Calculated properties

Q: What does DFT-r2SCAN give for Pt2CoPdNi4Si4 in Amm2?
A: The formation energy from the elements is -0.6 eV per atom.

Task: estimate the rSCAN result for the lead cadmium selenide PbCdSe2 in P3m1.
Answer: formation energy from the elements -0.6 eV per atom